Calculated properties

Within optB88-vdW, the (010) orthorhombic BaMgAl2Si surface (Imm2, #44) (t_film = 9.2 Å) is found to have a work function of 3.60 eV.
rhombohedral BaSrPBr (R3m, #160) was studied in MS0, where its calculated widest gap near the Fermi level equals 1.911 eV and its calculated gap between filled and empty levels equals 1.911 eV.
A Si dopant on a C site (Si_{C}) (next to 6 Hf) in monoclinic Hf2Ta4C5 (C2/m, #12) (1 out of 15) was studied in GGA-PBEsol, where its substitution energy equals 1.39 eV.
the (100) monoclinic NiAgZn4 surface (C2/m, #12) (t_film = 17.2 Å) was studied in HSE, where its work function equals 3.70 eV.
Within GGA-PBEsol, the (0001) rhombohedral NiGeO3 surface (R-3, #148) (t_film = 13.6 Å) is found to have an ionization potential of 5.15 eV.
Within r²SCAN, monoclinic Pb3SnSe4 (C2/m, #12) is found to have a shortest distance between two atoms of 3.028 Å.
Within GGA-PBEsol, hexagonal MnFe2Ni (P-6m2, #187) (remark: doubtful) is found to have a bulk modulus of 256 GPa.
The (100) surface of InGaSSe (Pmn21) (11.7 Å film) was studied in HSE, where its calculated band gap equals 2.03 eV.
Within GGA-PBEsol, neutral interstitial Ba (Ba_{i}) in rhombohedral BaTl2Cr2O8 (R-3m, #166) (26-atom supercell) is found to have a net spin moment of the cell of 2 μB and a largest spin moment on one atom of 0.640 μB.
An isolated sheet of orthorhombic VTe5 (Cmcm, #63) (layer count 1) was studied in HSE06+D3(BJ), where its calculated band gap equals 0.00 eV.
Within revTPSS, hexagonal Hf3N (P6_322, #182) (remark: doubtful: the average over energy may be far from the value at the Fermi level itself, and can even change the other way) is found to have a density of states within about 0.4 eV of the Fermi level of 0.527 states/eV per atom.
The (110) surface of PtNi5 (P4/mmm) (5.5 Å film) was studied in GGA-PBEsol, where its surface energy equals 2.48 J/m².
O substituting for N (site 2 of 7) in YSc5AlN7 (Cm) (1 in 14) was studied in HSE, where its calculated widest gap near the Fermi level equals 1.206 eV and its calculated gap between filled and empty levels equals 0.000 eV.
Within r²SCAN, Ge substituting for N in Ba2AuN (R-3m) (1 in 13) is found to have a net spin moment of the cell of 1 μB and a largest spin moment on one atom of 0.461 μB.
The (11-20) surface of NaLuPo2 (R-3m) (8.8 Å film) was studied in optPBE-vdW, where its ionization potential equals 4.82 eV.
orthorhombic Ca2MgTe2S (Immm, #71) was studied in GGA-PBEsol, where its formation energy equals -1.50 eV per atom.
A neutral Te vacancy (site 1 of 2) in Rh2Te (P31m) (27-atom cell, Rh-rich) was studied in rev-vdW-DF2 (remark: doubtful: it includes the strain energy of another functional's geometry), where its formation energy equals 1.02 eV.
Within DFT-LDA, orthorhombic ordered FeGa0.25Al0.75 (Pmmm, #47) is found to have a density of states within about 0.4 eV of the Fermi level of 1.134 states/eV per atom, a spin polarisation near the Fermi level of -53.81 % and a largest spin moment on one atom of 0.905 μB.
monoclinic In2GaAlN2P2 (Pm, #6) was studied in r²SCAN, where its formation energy equals -0.33 eV per atom.
Be4Si4SbNAs6 (P1) was studied in r²SCAN, where its mean distance from Sb to its 4 nearest neighbours equals 2.412 Å.
monoclinic PtPdTe2Se2 (Pc, #7) was studied in HSE, where its calculated band gap equals 0.00 eV.
orthorhombic Sc3AlO (Pmmm, #47) was studied in BEEF-vdW, where its volume equals 17.3 Å³ per atom.
The neutral Hf vacancy (V_{Hf}) in tetragonal HfTa3C4 (I4/mmm, #139) (vs. pure elements, 32 atoms/cell) was studied in r2SCAN+SOC (remark: doubtful: it includes the strain energy of another functional's geometry), where its formation energy equals 5.25 eV.
Within PET-OMAD-S (machine-learned potential), tetragonal Mo5Pt4 (I4/mmm, #139) is found to have a formation energy of -0.23 eV per atom.
Within r²SCAN, the (001) surface of BaAs2P (C2/m) (4.5 Å film) is found to have an ionization potential of 2.38 eV.
Within SOGGA, hexagonal Cr2RhN (P-6m2, #187) is found to have a density of states within about 0.4 eV of the Fermi level of 0.879 states/eV per atom.
A C dopant on a N site (C_{N}) (site 4 of 6) in monoclinic AlB2N3 (Pm, #6) (1 out of 36) was studied in M08-HX, where its calculated gap between filled and empty levels equals 4.373 eV, its net spin moment of the cell equals 1 μB and its largest spin moment on one atom equals 0.361 μB.
tetragonal Zr2Si2TeS (P4mm, #99) was studied in r²SCAN, where its lattice constant a equals 3.593 Å, its lattice constant c equals 9.249 Å, its density equals 5.539 g/cm³, its mean distance to the nearest neighbour equals 2.692 Å and its mean distance from S to its 4 nearest neighbours equals 2.682 Å.
Within BEEF-vdW, La6RuIr2Rh (R3) is found to have a density of states within about 0.4 eV of the Fermi level of 0.595 states/eV per atom.
the (100) monoclinic PdGeBi surface (C2/m, #12) (t_film = 8.8 Å) was studied in GGA-PBEsol, where its surface energy equals 0.61 J/m².
Within GGA-PBEsol, tetragonal FeIrPt6 (I4/mmm, #139) is found to have a transverse speed of sound in a polycrystal of 2.313 km/s and an elastic Debye temperature of 316.4 K.
Within r2SCAN+SOC, rhombohedral Zr3C2 (R-3m, #166) is found to have a density of states within about 0.2 eV of the Fermi level of 0.425 states/eV per atom.